First-principles data

formula, symmetry, method, calculated E_onset − Eg [eV], direct optical absorption onset E_onset at 10 μm⁻¹ [eV], direct optical absorption coefficient α at λ = 589 nm [per μm], photovoltaic efficiency limit of a 0.5 μm film from direct optical transitions [%]
K2PuS4Sb, "P2/m, No. 10", r2SCAN+rVV10 shifted to the HSE06 gap, 0.41, 3.06, 0.015, 11.3
BSe3Tl, "Cc, No. 9", r2SCAN shifted to the HSE06 gap, 0.56, 2.56, 0.00, 12.5